ZnSnSeTe [Pm, No. 6]; DFT-PBEsol; average first-shell bond length around the Zn site: 2.392 Å
thallium lithium zinc oxide (TlLiZn3O4) [Cm, No. 8]; DFT (r2SCAN); average first-shell bond length around the Zn site: 2.045 Å